{"compound": "Ba3BiN", "space_group": "R-3m", "method": "r2SCAN+rVV10", "ΔHf [eV per atom]": -1.08}
{"compound": "Sc2TaCo3", "space_group": "Cmmm", "method": "r2SCAN", "ΔHf [eV per atom]": -0.30}
{"compound": "ScNb3O6", "space_group": "P6322", "method": "r2SCAN", "ΔHf [eV per atom]": -2.96}
{"compound": "Ti2O3", "space_group": "Immm", "method": "r2SCAN", "ΔHf [eV per atom]": -3.16, "measured": "Ti2O3 (R-3c): formation enthalpy = -367 kcal/mol (298 K)"}
{"compound": "TaS2", "space_group": "P63mc", "method": "optB86b-vdW", "ΔHf [eV per atom]": -1.13, "measured": "TaS2 (phase not stated): formation enthalpy = -354 kJ/mol (298.15 K)"}
{"compound": "ZnNiO2", "space_group": "P4/mmm", "method": "r2SCAN+U", "ΔHf [eV per atom]": -1.42}
{"compound": "VWO4", "space_group": "P2/c", "method": "r2SCAN+U", "ΔHf [eV per atom]": -2.29}
{"compound": "Bi4WO8Te", "space_group": "Pnc2", "method": "r2SCAN", "ΔHf [eV per atom]": -1.52}
{"compound": "half-Heusler FeZrTe", "method": "HSEsol", "ΔHf [eV per atom]": -0.35}
{"compound": "Ti4V4Fe14NiBeSi8", "space_group": "F-43m", "method": "r2SCAN", "ΔHf [eV per atom]": -0.40}
{"compound": "Ti3W2Zn", "space_group": "P4/mmm", "method": "r2SCAN", "ΔHf [eV per atom]": -0.04}
{"compound": "CaBeBCN", "space_group": "Fmmm", "method": "r2SCAN", "ΔHf [eV per atom]": -0.78}
{"compound": "CaNiBN", "space_group": "P4/nmm", "method": "r2SCAN", "ΔHf [eV per atom]": -0.98}
{"compound": "Tl3InSe3", "space_group": "P-1", "method": "r2SCAN+rVV10", "ΔHf [eV per atom]": -0.55}
{"compound": "SrB2O3F2", "space_group": "P31m", "method": "r2SCAN", "ΔHf [eV per atom]": -3.18}
{"compound": "BaSr7Ga4Nb4O24", "space_group": "P-43m", "method": "PBE0", "ΔHf [eV per atom]": -2.81}
{"compound": "CrMoSe2S2", "space_group": "P-6m2", "method": "r2SCAN+rVV10", "ΔHf [eV per atom]": -0.76}
{"compound": "HfTaCAs", "space_group": "P63mc", "method": "r2SCAN", "ΔHf [eV per atom]": -0.93}
{"compound": "InGaN2", "space_group": "Pna21", "method": "r2SCAN", "ΔHf [eV per atom]": -0.36}
{"compound": "ScCo2B2", "space_group": "Fddd", "method": "r2SCAN", "ΔHf [eV per atom]": -0.43}
{"compound": "Ra2Sr4Ge3N4", "space_group": "Ccce", "method": "r2SCAN", "ΔHf [eV per atom]": -0.69}
{"compound": "TiAu3", "space_group": "I4/mmm", "method": "PBEsol", "ΔHf [eV per atom]": -0.33}
{"compound": "rhombohedral Bi2Te3", "method": "rev-vdW-DF2", "ΔHf [eV per atom]": -0.22, "measured": "formation enthalpy = -17.9 kcal/mol (298 K, EMF)"}
{"compound": "K8ZnTe2Se4", "space_group": "I-4", "method": "HSE06+D3", "ΔHf [eV per atom]": -1.12}
{"compound": "Zr5Si3B", "space_group": "P63/mcm", "method": "r2SCAN", "ΔHf [eV per atom]": -0.87}
{"compound": "SrGe3Se4", "space_group": "R3m", "method": "B3LYP", "ΔHf [eV per atom]": -0.73}
{"compound": "K4In3AlP4", "space_group": "Pm", "method": "r2SCAN", "ΔHf [eV per atom]": -0.55}
{"compound": "LiLa2VO6", "space_group": "P-1", "method": "r2SCAN", "ΔHf [eV per atom]": -3.25}
{"compound": "Ti3Cr4C7", "space_group": "R-3m", "method": "PBEsol", "ΔHf [eV per atom]": -0.42}
{"compound": "GaAl3Se6", "space_group": "P1", "method": "r2SCAN", "ΔHf [eV per atom]": -0.93}
{"compound": "In6Ga4Te25", "space_group": "P4/m", "method": "r2SCAN+rVV10", "ΔHf [eV per atom]": -0.30}
{"compound": "AgSi2SbAs2", "space_group": "Cmc21", "method": "HSE06+D3", "ΔHf [eV per atom]": 0.10}